DFT results

Q: What does PET-OMat-S+D3(BJ) (machine-learned potential) give for monoclinic Cd₂MgCl₆ [C2/m]?
A: The volume is 24.2 Å³ per atom.